With PBEsol, we obtain for tetragonal ordered Ba0.5Ca0.5TiO3 (I-42m) a mean atomic volume of 11.9 Å³ per atom.